First-principles data

compound  case  theory  remark  s-projected atomic spin population (PAW sphere) [electrons]  p contribution to the atom's net spin in its projector augmented-wave (PAW) sphere [electrons]  d-projected spin population within the atomic PAW sphere [electrons]
amorphous oxide with a metal composition of In:Ga:Zn = 1:3:6  Zn atom (neighbours O at 1.92, 2.03 and 2.06 Å; H at 1.70 Å; nearest metal Zn at 3.16 Å; 1.7 Å from the defect) at an O vacancy holding one H (charge 0; as H on metal; the missing O was bonded to 4 Zn; nearest metals Zn at 2.0 Å, Zn at 2.0 Å, Zn at 2.0 Å, Zn at 2.2 Å and Zn at 3.2 Å)  HSE06 on r²SCAN geometries  a learned potential made the glass; it may ionize in a larger cell; this form is never the stable one in HSE06  0.006  0.008  0.003